r2SCAN+rVV10 gives a supported Co_3 cluster on the θ-TaN(0001) surface with a complete NH layer in the next N positions (best structure from the search, no reaction with the substrate) (remark: this method missed its lab check; the program warned about an electronic state; the slab's magnetism may be an artefact; an idealized termination; the reference is hcp Co, though this method puts fcc lower) an energy per atom relative to the bulk metal of 1.73 eV. r2SCAN+rVV10 gives W_6 cluster on the clean Ti-terminated TiN(111) surface (best structure from the search, no reaction with the substrate) (remark: this method missed its lab check; a larger cell may hold a lower, longer shape; the slab's magnetism may be an artefact) an energy per atom relative to the bulk metal of 1.57 eV, a binding energy per atom against free atoms (positive if bound) of 6.79 eV, an energy to split into adsorbed clusters of 4 and 2 atoms of 1.51 eV and an energy to split into adsorbed clusters of 3 and 3 atoms of 1.89 eV. r2SCAN+rVV10 predicts that Pd_2 on single-layer WSe2 (best structure from the search, no reaction with the substrate) (remark: this method missed its lab check; this method wrongly makes the bulk metal magnetic) has an energy per atom relative to the bulk metal of 2.12 eV. DFT (PBEsol) predicts that a 3-atom Rh cluster on β-Si3N4(10-10) with 4.5 NH2 and 4.5 NH per nm² (lowest form found, unreacted with the surface) (remark: the same calculation in r2SCAN+rVV10 missed its lab check; may include a change of the surface itself; the flat form isn't level) has an energy per atom relative to the bulk metal of 2.94 eV and a binding energy per atom against free atoms (positive if bound) of 3.73 eV. r2SCAN+rVV10 gives a 2-atom Ir cluster on α-cristobalite SiO2(101) with 4.9 F per nm² (lowest form found, unreacted with the surface) (remark: this method missed its lab check; rests on an intact structure that is metastable against reacting with the surface) an energy per atom relative to the bulk metal of 5.04 eV and a binding energy per atom against free atoms (positive if bound) of 2.54 eV. DFT (PBEsol) predicts that a cluster of 3 Cu atoms on the bare InP(110) surface (best structure from the search, no reaction with the substrate) (remark: the same calculation in r2SCAN+rVV10 missed its lab check; may include a change of the surface itself; an atom lies within the surface; rests on an intact structure that is metastable against reacting with the surface; the flat form isn't level) has an energy per atom relative to the bulk metal of 0.90 eV and a binding energy per atom against free atoms (positive if bound) of 3.17 eV. rev-vdW-DF2 predicts that Cu_5 supported on non-terminated Ge(100) with a p(2×2) buckled-dimer structure (best structure from the search, no reaction with the substrate) (remark: the same calculation in r2SCAN+rVV10 missed its lab check; may include a change of the surface itself; an atom lies within the surface) has an energy per atom relative to the bulk metal of 0.61 eV, a binding energy per atom against free atoms (positive if bound) of 2.99 eV and an energy to split into adsorbed clusters of 3 and 2 atoms of -0.03 eV. DFT (PBEsol) predicts that a 2-atom Rh cluster on bare Si(100), with buckled dimers (p(2×2)) (lowest form found, including any reaction with the surface) (remark: the same calculation in r2SCAN+rVV10 missed its lab check; it reacts with the surface, and a lower structure may well be missing) has an energy per atom relative to the bulk metal of 0.20 eV and a binding energy per atom against free atoms (positive if bound) of 6.48 eV. r2SCAN+rVV10 predicts that Zn cluster with 4 atoms on Ru(0001) (best structure from the search, no reaction with the substrate) (remark: this method missed its lab check; a larger cell may hold a lower, longer shape) has an energy per atom relative to the bulk metal of -0.45 eV, a binding energy per atom against free atoms (positive if bound) of 2.14 eV and an energy to split into adsorbed clusters of 2 and 2 atoms of 0.24 eV. RPBE predicts that Pd cluster with 6 atoms on Mo(110) (best structure from the search, no reaction with the substrate) (remark: the same calculation in r2SCAN+rVV10 missed its lab check; this method wrongly makes the bulk metal magnetic) has an energy per atom relative to the bulk metal of -0.74 eV. r2SCAN+rVV10 predicts that 4-atom Ru nucleus on a substrate-free MoS2 monolayer with one S vacancy for every 16 top S sites (best structure from the search, no reaction with the substrate) (remark: this method missed its lab check; rests on an intact structure that is metastable against reacting with the surface) has an energy per atom relative to the bulk metal of 2.29 eV and a binding energy per atom against free atoms (positive if bound) of 4.38 eV. rev-vdW-DF2 gives an adsorbed ruthenium cluster of 6 atoms on clean monoclinic HfO2(-111) (best structure from the search, no reaction with the substrate) (remark: the same calculation in r2SCAN+rVV10 missed its lab check) an energy per atom relative to the bulk metal of 2.28 eV, a binding energy per atom against free atoms (positive if bound) of 4.88 eV, an energy to split into adsorbed clusters of 4 and 2 atoms of 4.08 eV and an energy to split into adsorbed clusters of 3 and 3 atoms of 4.47 eV. r2SCAN+rVV10 gives W_3 on single-layer MoTe2 (best structure from the search, no reaction with the substrate) (remark: this method missed its lab check; the flat form isn't level) an energy per atom relative to the bulk metal of 4.60 eV and a binding energy per atom against free atoms (positive if bound) of 3.75 eV. r2SCAN+rVV10 gives Pd_6 on clean tetragonal W2N(001) (β-Mo2N structure) (best structure from the search, no reaction with the substrate) (remark: this method missed its lab check; the slab's magnetism may be an artefact; this method wrongly makes the bulk metal magnetic; the surface is metastable, as it has a lower form; the flat form isn't level) an energy per atom relative to the bulk metal of -0.23 eV. DFT (PBEsol) predicts that a 3-atom W cluster on bare α-MoO3(010) (lowest form found, unreacted with the surface) (remark: the same calculation in r2SCAN+rVV10 missed its lab check; may include a change of the surface itself; an atom lies within the surface; rests on an intact structure that is metastable against reacting with the surface) has an energy per atom relative to the bulk metal of 1.32 eV and a binding energy per atom against free atoms (positive if bound) of 7.83 eV.